First-principles data

DFT (PBE) run on hexagonal tungsten carbide (P-6m2), molybdenum replacing tungsten, x_Mo = 12.5% finished: DOS near EF (about ±0.4 eV) = 0.159 states/eV per atom
r2SCAN+D3(BJ) run on MoVS4 (P-6m2), Te substituting for S (next to 3 Mo), 1 in 16 finished: DOS near EF (about ±0.4 eV) = 0.205 states/eV per atom, spin polarisation near the Fermi level = -37.25 %, total spin magnetic moment of the cell = 3.631 μB, maximum site-projected spin moment = 0.842 μB
DFT-LDA run on Hf2CN (R-3m) finished: DOS near EF (about ±0.4 eV) = 0.235 states/eV per atom
PBE+D3(BJ) run on TaWSSe3 (P3m1), neutral selenium-on-sulfur antisite defect, 24-site supercell finished: DOS near EF (about ±0.4 eV) = 0.360 states/eV per atom